First-principles data

We ran DFT (r2SCAN) on Ti2In (space group Cmcm) (-0.75% biaxial strain in the (001) plane) and found that its electronic density of states near the Fermi level (within about 0.2 eV) is 0.833 states/eV per atom, its strain energy is 1.635 meV per atom and its mean in-plane stress σ∥ (positive = tensile) is -1.989 GPa.
When Ba2BiNbO6 (space group C2/m) is calculated with DFT (LDA) (remark: doubtful), the electron band mass is 0.51 m₀.
When AlMo4TiC2 (space group No. 187) is calculated with TM, the average volume per atom is 13.4 Å³/atom.
We ran DFT (PBEsol) on Cd4SO3 (space group No. 186) and found that its highest phonon frequency at q = 0 for the cell used in the calculation is 456.7 cm^-1, its alloy formation enthalpy from the P63mc parent compounds CdS and CdO is 23.43 meV per atom, its VRH shear modulus G is 15.21 GPa, its VRH Young's modulus is 43.22 GPa, its elastic stiffness constant C11 is 109.8 GPa and its elastic stiffness constant C12 is 81.18 GPa.